We ran DFT (LDA) on Sc4RhPd2Ga in R-3m, no. 166 and found that its density of states within about 0.4 eV of the Fermi level is 0.653 states/eV per atom.

When Nb3Ru4Cu in I4/mmm, no. 139 is calculated with GAM, the density of states within about 0.4 eV of the Fermi level is 0.446 states/eV per atom.

We ran DFT-PBEsol on In2CuGa in P4/mmm, no. 123 and found that its density of states within about 0.4 eV of the Fermi level is 0.403 states/eV per atom.

We ran HSE12s on Ga4NAs3 in Amm2 and found that its density of states within about 0.4 eV of the Fermi level is 0.081 states/eV per atom.

When Cd substituting for Cu in Ni3CuO in Pm-3m (1 in 8) is calculated with DFT-PBEsol, the density of states within about 0.4 eV of the Fermi level is 1.030 states/eV per atom.

When the point defect As_{Si} (site 2 of 3) in Sr2Pd3ZnSi4 in P-4m2, no. 115 (12.5% As) is calculated with HISS, the density of states within about 0.4 eV of the Fermi level is 0.324 states/eV per atom.

We ran vdW-DF3-opt1 on the point defect Pb_{Mg} in Mg2WRh3 in P4/mmm, no. 123 (1 in 8) and found that its density of states within about 0.4 eV of the Fermi level is 0.588 states/eV per atom.

When the neutral point defect Rh_{Pt} in Mg5Rh2Pt in Pbam, no. 55 (32-atom cell) is calculated with DFT-PBEsol, the density of states within about 0.4 eV of the Fermi level is 0.387 states/eV per atom.

We ran r2SCAN+SOC on the neutral point defect Ti_{In} in Ti2Ir2In in P4/mbm, no. 127 (30-atom cell) and found that its density of states within about 0.4 eV of the Fermi level is 0.584 states/eV per atom.

We ran DFT-PBEsol on a neutral Y interstitial in MgY4Te5 in I4/m (30-atom cell) and found that its density of states within about 0.4 eV of the Fermi level is 0.573 states/eV per atom.

We ran SOGGA on SrIrSi in P213, no. 198 and found that its density of states within about 0.4 eV of the Fermi level is 0.600 states/eV per atom.

When Ti5In2As in Fmmm, no. 69 is calculated with r2SCAN+rVV10, the density of states within about 0.4 eV of the Fermi level is 0.768 states/eV per atom.

We ran DFT-HSE06 on the neutral point defect Ni_{i} in Ni2Cu4Al9 in P-3m1, no. 164 (45-atom cell) and found that its density of states within about 0.4 eV of the Fermi level is 0.188 states/eV per atom.

When Ba3Au3Ag2 in P21/m, no. 11 is calculated with DFT-r2SCAN, the density of states within about 0.4 eV of the Fermi level is 0.438 states/eV per atom.

When the point defect Mn_{Fe} in Ni3Fe in P63/mmc, no. 194 (1 in 6) is calculated with HSE12, the density of states within about 0.4 eV of the Fermi level is 0.173 states/eV per atom, the spin polarisation near the Fermi level is 13.79 %, the net spin moment of the cell is 35.69 μB and the largest spin moment on one atom is 3.974 μB.

When 1T-TaS2 is calculated with HSE06+D3(BJ), the density of states within about 0.4 eV of the Fermi level is 0.349 states/eV per atom.

When Pt substituting for Ag (next to 10 Ag and 2 Ni) in NiAg8 in I4/mmm (1 in 24) is calculated with DFT-HSE06, the density of states within about 0.4 eV of the Fermi level is 0.281 states/eV per atom.

When the neutral point defect v_{Si} (next to 2 Co, 2 Ir and 1 Si) in La2Ir3CoSi4 in P-4m2, no. 115 (30-atom cell) is calculated with DFT-PBEsol, the density of states within about 0.4 eV of the Fermi level is 0.518 states/eV per atom.

We ran WC on α-Ti in P63/mmc, no. 194 and found that its density of states within about 0.4 eV of the Fermi level is 1.340 states/eV per atom.

We ran DFT-HSE06 on the neutral point defect Pd_{i} in Ba2Pd3AuSn4 in P-4m2, no. 115 (30-atom cell) and found that its density of states within about 0.4 eV of the Fermi level is 0.412 states/eV per atom.

When Zr3PdNi3As4 in Pm, no. 6 is calculated with DFT-HSE06, the density of states within about 0.4 eV of the Fermi level is 0.189 states/eV per atom.

When IrCo2 in P-3m1 is calculated with DFT (LDA) (remark: not the ground state), the density of states within about 0.4 eV of the Fermi level is 1.284 states/eV per atom, the spin polarisation near the Fermi level is -14.80 % and the largest spin moment on one atom is 1.613 μB.

When Y2IrRh in P4/mmm, no. 123 is calculated with DFT (LDA), the density of states within about 0.4 eV of the Fermi level is 0.433 states/eV per atom.

When the neutral point defect O_{i} in Ca2Ag3Ga4Al in P-4m2, no. 115 (30-atom cell) is calculated with vdW-DF-C09, the density of states within about 0.4 eV of the Fermi level is 0.411 states/eV per atom.

When a neutral N interstitial in Nb3MoCo8 in P3m1 (36-atom cell) is calculated with r2SCAN+rVV10, the density of states within about 0.4 eV of the Fermi level is 1.060 states/eV per atom, the spin polarisation near the Fermi level is -23.33 %, the net spin moment of the cell is 42.29 μB and the largest spin moment on one atom is 1.863 μB.

We ran DFT (LDA) on the neutral point defect v_{Ni} in ZrTi2NiSi4 in Pm, no. 6 (32-atom cell) and found that its density of states within about 0.4 eV of the Fermi level is 0.568 states/eV per atom.

When Ag11AuAlSn3 in P4/mmm, no. 123 is calculated with DFT-HSE06 (remark: doubtful), the density of states within about 0.4 eV of the Fermi level is 0.234 states/eV per atom.

We ran r2SCAN+rVV10 on Hf substituting for Ti (site 3 of 3) in CrTi3TaC5 in R3m (1 in 12) and found that its density of states within about 0.4 eV of the Fermi level is 0.283 states/eV per atom, its spin polarisation near the Fermi level is 38.14 %, its net spin moment of the cell is 8.951 μB and its largest spin moment on one atom is 2.170 μB.

When V4Pt5Pd in P4/mmm, no. 123 is calculated with DFT-PBEsol, the density of states within about 0.4 eV of the Fermi level is 0.808 states/eV per atom.

When HfTa2MoC4 in I-4m2, no. 119 is calculated with DFT (LDA), the density of states within about 0.4 eV of the Fermi level is 0.391 states/eV per atom.

When the neutral point defect Ag_{Co} (next to 4 Ag, 6 Co and 2 Ni) in Co4Ni3Ag in P2/m, no. 10 (32-atom cell) is calculated with DFT-PBEsol, the density of states within about 0.4 eV of the Fermi level is 1.121 states/eV per atom, the spin polarisation near the Fermi level is -70.02 %, the net spin moment of the cell is 32.62 μB and the largest spin moment on one atom is 1.760 μB.

When a neutral Ga-on-Mn antisite (next to 4 Mn and 4 Rh) in Mn2RhGa in F-43m (32-atom cell) is calculated with DFT-PBEsol (remark: not the ground state), the density of states within about 0.4 eV of the Fermi level is 1.082 states/eV per atom, the spin polarisation near the Fermi level is -24.14 %, the net spin moment of the cell is 48.12 μB and the largest spin moment on one atom is 3.173 μB.